Computed values

Ag5Au3Al6 (space group Amm2) was studied in EAM (force field) (remark: doubtful: the cell and its end members may not have kept one structure), where its ΔE_mix vs. I4/mmm Au4Al3 and I4/mmm Ag4Al3 equals 0.147 meV per atom.